Calculated properties

According to HSE06, orthorhombic Ge$_{2}$N$_{2}$O in #36 (+1.5% uniaxial strain along [100], other dimensions held) has a theoretical band gap E$_{g}$ of 4.39 eV.
At the HSE06 level, stannite Cu$_{2}$HgSiTe$_{4}$ in #121 (at 3 GPa) shows a theoretical band gap E$_{g}$ of 0.95 eV.
According to SOGGA11-X, CSe2 in Pbcn (at 2 GPa) has a theoretical band gap E$_{g}$ of 3.96 eV.
At the rSCAN level, tetragonal SrCu$_{2}$O$_{2}$ (strontium copper oxide) in #141 shows a theoretical band gap E$_{g}$ of 2.12 eV. Measurements on it find an optical gap of 3.3 eV (tetragonal, direct, approximate).